Calculated properties

r2SCAN+rVV10 run on Ag3BiBr2Cl6 [C2/m] finished: Br spin moment magnitude (with SOC) = 0.17 μ_B